Relaxed structures from a DFT study of the gas-phase oxidative addition Pt(CH3)2(CO) + Cl2 → Pt(CH3)2Cl2(CO)

They can include metastable forms and fragments. Learned potentials proposed many of the starting structures.

The reactants' complex (3 C, 2 Cl, 6 H, 1 O and 1 Pt atoms, singlet), relaxed in ωB97X-D3(BJ):
13
pbc="F F F"
Pt 0.079 0.214 0.379
C 1.148 -0.783 -1.103
H 2.244 -0.64 -1.058
H 0.96 -1.868 -1.026
H 0.824 -0.457 -2.104
C -1.57 -0.248 -0.734
H -1.48 -1.273 -1.119
H -2.507 -0.162 -0.166
H -1.609 0.447 -1.588
C -1.013 1.101 1.685
O -1.688 1.619 2.441
Cl 2.308 1.496 3.074
Cl 2.306 0.553 1.32
